First-principles data

We ran r2SCAN on a Ge-for-Al substitution in tetragonal AlPd3 (I4/mcm, #140) (site fraction 1/8) and found that its a is 5.377 Å, its cell length c is 8.075 Å, its avg. dopant–NN distance (8 neighbors) is 2.592 Å and its lattice volume change on a per-atom basis is 0.228 %.

When hexagonal NaGeP (P63mc, #186) is calculated with r2SCAN, the a is 3.644 Å and the cell length c is 11.27 Å.

When K substituting for Ba in BaPtGe (P213) (25% K) is calculated with r2SCAN, the a is 6.780 Å, the avg. dopant–NN distance (20 neighbors) is 3.801 Å and the lattice volume change on a per-atom basis is -0.466 %.

When N substituting for C in MoMnGaC (P63mc) (1 in 8) is calculated with r2SCAN, the a is 2.981 Å, the cell length c is 12.87 Å, the avg. dopant–NN distance (6 neighbors) is 2.104 Å and the lattice volume change on a per-atom basis is 0.798 %.

We ran rVV10 on an Al-for-Ge substitution (site 3 of 3) in triclinic Sn3Ge3Se2Te4 (P1, #1) (site fraction 1/6) and found that its a is 4.338 Å, its unit cell dimension b is 7.479 Å, its cell length c is 11.80 Å, its avg. dopant–NN distance (6 neighbors) is 2.996 Å and its lattice volume change on a per-atom basis is -1.357 %.

When In substituting for Sn (5-fold site) in CaRhIrSn2 (P4/nmm) (12.5% In) is calculated with r2SCAN, the a is 4.483 Å, the cell length c is 10.75 Å, the avg. dopant–NN distance (5 neighbors) is 2.645 Å and the lattice volume change on a per-atom basis is 0.327 %.

We ran r2SCAN on Hg substituting for Al (8-fold site) in Ca3Ag2Al9 (C2/m) (1 in 18) and found that its a is 13.57 Å, its unit cell dimension b is 9.963 Å, its cell length c is 4.431 Å, its avg. dopant–NN distance (8 neighbors) is 2.922 Å and its lattice volume change on a per-atom basis is 1.041 %.

When monoclinic Zn4Mg2Se3Te3 (Cm, #8) is calculated with HSE06, the a is 15.77 Å, the unit cell dimension b is 4.251 Å and the cell length c is 10.14 Å.